DFT results

When the elementary step Si₃H₈* → SiH₃SiHSiH₃* + H* on the Ni/Si-terminated NiSi(111) surface precovered by 1.9 acac nm⁻² (1.54 nm² cell, acac: acetylacetonate) is calculated with rev-vdW-DF2, the Si–H distance in the transition state, breaking bond is 1.98 Å, the imaginary frequency of the transition state (magnitude, rigid slab) is 303 1/cm, the Q_ads^TS (Bader, net) is 0.00 e and the ZPE(TS) − ZPE(reactant state) is -0.07 eV.
We ran DFT-HSE06 on the Be-Be pair (Beᵢ–Be_Ga) in gallium nitride (GaN) (minimum-energy configuration at every charge state) (remark: not checked against measurements) and found that its change in defect formation energy at -1.5% volumetric strain under hydrostatic deformation, charge state +1, Fermi level at the VBM is -37 meV, its change in defect formation energy at +1.5% volumetric strain under hydrostatic deformation, charge state +1, Fermi level at the VBM is 33 meV, its change in defect formation energy at -2% biaxial strain in the (001) plane for charge state +1, with the Fermi level at the VBM is -40 meV, its change in defect formation energy at +2% biaxial strain in the (001) plane for charge state +1, with the Fermi level at the VBM is 153 meV, its ΔE_form (-1% strain, uniaxial stress ∥ [100], q = +1, EF at VBM, most stable orientation) is 7 meV and its ΔE_form (+1% strain, uniaxial stress ∥ [100], q = +1, EF at VBM, most stable orientation) is 27 meV.